First-principles data

Formula  System  Theory  Remark  Log10 of the rate constant of the reaction from the adsorbed state in s⁻¹ (250 °C)
methylated a-SiO2 representing SiOCH, with surface densities of 2.8 nm⁻² for Si-CH3 and 1.4 nm⁻² for OH  reaction O-H* + Hf(NMe2)4 → O-Hf(NMe2)3* + HNMe2 (Hf(NMe2)4 = tetrakis(dimethylamido)hafnium) at a full inhibitor layer of butylphosphonic acid (bound by BuPO3H2 + OH* → PC4H10O3* + H2O; 0.7 per nm²), 10 Pa gas pressure, 1.45 nm² cell  transition-state theory on ωB97M-V//r2SCAN+rVV10  not checked against measurements; from a constrained structure, not a true saddle; one patch of a glass that a learned potential made; the slab may have a lower form; the top may be a constrained point on the way into the layer; with estimated vibrations  4.5
amorphous Al2O3 with 7.2×10¹⁴ OH/cm²  reaction O-H* + Mo(NMe2)4 → O-Mo(NMe2)3* + HNMe2 (Mo(NMe2)4 = tetrakis(dimethylamido)molybdenum) at a full inhibitor layer of (dimethylamino)trimethylsilane (bound by SiMe3(NMe2) + H* → SiC3H9* + C2H7N; 2.7 per nm²), 10 Pa gas pressure, 1.11 nm² cell  transition-state theory on optB88-vdW//r2SCAN+rVV10  not checked against measurements; one patch of a glass that a learned potential made; the slab has a lower form; with estimated vibrations  -14.1
amorphous HfO2 with 6.7×10¹⁴ OH/cm²  reaction HfCl4 → HfCl3* + Cl* at a full inhibitor layer of ethanethiol (bound by EtSH + OH* → C2H5S* + H2O; 3.3 per nm²), 10 Pa gas pressure, 1.19 nm² cell  transition-state theory on ωB97M-V//r2SCAN+rVV10  not checked against measurements; from a constrained structure, not a true saddle; one patch of a glass that a learned potential made; the top may be a constrained point on the way into the layer; with estimated vibrations  1.6
bare W(110) surface  reaction Ru(EtCp)2 → Ru(EtCp)* + EtCp* (Ru(EtCp)2 = bis(ethylcyclopentadienyl)ruthenium) at a full inhibitor layer of butylphosphonic acid (bound by BuPO3H2 → PC4H10O3* + ½ H2; 5.4 per nm²), 10 Pa gas pressure, 1.48 nm² cell  transition-state theory on rev-vdW-DF2//r2SCAN+rVV10  not checked against measurements; a surface atom is drawn up, over an unknown barrier; from a constrained structure, not a true saddle; its electronic state is in doubt; with estimated vibrations  -77.1
hydroxylated monoclinic ZrO2(-111) with 4.5 bridging OH nm⁻²  reaction O-[C4H12NSi]* + Hf(NMe2)4 → O-Hf(NMe2)3* + [C4H12NSi]NMe2* (Hf(NMe2)4 = tetrakis(dimethylamido)hafnium) at a full inhibitor layer of bis(dimethylamino)dimethylsilane (bound by SiMe2(NMe2)2 + H* → SiC4H12N* + C2H7N; 2.3 per nm²), less one molecule per cell,, 10 Pa gas pressure, 1.33 nm² cell  transition-state theory on ωB97M-V//r2SCAN+rVV10  not checked against measurements; an unconfirmed saddle; with estimated vibrations  -25.1
amorphous Si3N4 with 4.3 NH2 and 4.3 NH per nm²  reaction ZrCp(NMe2)3 → ZrC11H23N3* (in which the surface's N-Si bond parts; ZrCp(NMe2)3 = (cyclopentadienyl)tris(dimethylamido)zirconium), 1.16 nm² cell, gas at 10 Pa  transition-state theory on rev-vdW-DF2//r2SCAN+rVV10  this method missed its lab check on sticking probabilities; its edge-sharing tetrahedra may be unusually reactive; one patch of a glass that a learned potential made; the slab has a lower form; with estimated vibrations  -4.5
pristine (100) surface of TiN  reaction APTES → C9H22NO3Si* + H* (by C-H scission, with the H going to the surface's N; APTES = (3-aminopropyl)triethoxysilane), 10 Pa gas pressure, 1.16 nm² cell  transition-state theory on optB88-vdW//r2SCAN+rVV10  r2SCAN+rVV10 missed its lab check on sticking probabilities; crowded by its periodic images; with estimated vibrations  1.9
bare Ru(0001) surface  reaction [C2H3O2]* + Ru(EtCp)2 → EtCp* + [C2H3O2]Ru(EtCp)* (Ru(EtCp)2 = bis(ethylcyclopentadienyl)ruthenium) at a full inhibitor layer of acetic acid (bound by AcOH → C2H3O2* + ½ H2; 7.6 per nm²), less one molecule per cell,, 10 Pa gas pressure, 1.57 nm² cell  transition-state theory on optB88-vdW//r2SCAN+rVV10  not checked against measurements; from a constrained structure, not a true saddle; with estimated vibrations  -30.4
amorphous TiO2 with 4.1×10¹⁴ OH/cm²  reaction butanal → C4H7O* + H* (as an enolate), 10 Pa gas pressure, 1.46 nm² cell  transition-state theory on HSE06-D3(BJ)//r2SCAN+rVV10  r2SCAN+rVV10 missed its lab check on sticking probabilities; one patch of a glass that a learned potential made; with estimated vibrations  1.0
bare Mo(110) surface  reaction Hf(NMe2)4 → Hf(NMe2)3* + NMe2* (Hf(NMe2)4 = tetrakis(dimethylamido)hafnium) at a full inhibitor layer of butanal (bound by butanal → C4H7O* + ½ H2; 5.9 per nm²), 10 Pa gas pressure, 1.54 nm² cell  transition-state theory on rev-vdW-DF2//r2SCAN+rVV10  not checked against measurements; from a constrained structure, not a true saddle; with estimated vibrations  -48.0